{"formula": "NiPt", "sg": "Fd-3m", "xc": "r²SCAN", "volume [Å³/atom]": 13.3}
{"formula": "diamond (carbon)", "xc": "HSE06 with spin-orbit coupling where it matters, at 300 K", "density-of-states mass of the electrons in HSE06 [mₑ]": 1.60}